{"formula": "orthorhombic CoRaO₂Br", "sg": "Cmcm", "xc": "r2SCAN+U", "E_hull [meV per atom]": 13, "ρ [g/cm³]": 5.60, "ΔHf (incl. SOC) [eV per atom]": -1.962}
{"formula": "YCrPaO6", "sg": "P312", "xc": "r2SCAN", "E_hull [meV per atom]": 238, "atomisation energy per atom [eV per atom]": 6.62, "ρ [g/cm³]": 6.71, "ΔHf (incl. SOC) [eV per atom]": -3.184}